Simulation summary

compound, symmetry, case, theory, remark, ⁸⁷Sr Fermi contact constant a [MHz], axial hyperfine constant b(⁸⁷Sr) (with A∥ = a + 2b) [MHz]
tetragonal SrTiO3, I4/mcm, "mercury dopant on a titanium site (HgTi), charge -1, spin 1/2, about C1 symmetry, nucleus: Sr with 11 O at 2.54 to 2.91 Å, 3.41 Å from the atom with the most spin, mean of 2 alike", DFT-HSE06, this charge is never the stable one; some of the distortion may be the host's own; the isotropic part lacks core polarization, 1.05, 0.01